Task: estimate the r2SCAN result for cubic MgFeRhIr (F4̄3m).
Answer: mean Bader charge (Mg) 1.61 e, mean Bader charge (Fe) 0.72 e, mean Bader charge (Rh) -0.87 e and mean Bader charge (Ir) -1.46 e

Q: What does r2SCAN give for hexagonal Sc₅Bi₃S (P6₃/mcm)?
A: The mean Bader charge (Sc) is 1.39 e, the mean Bader charge (Bi) is -1.81 e and the mean Bader charge (S) is -1.53 e.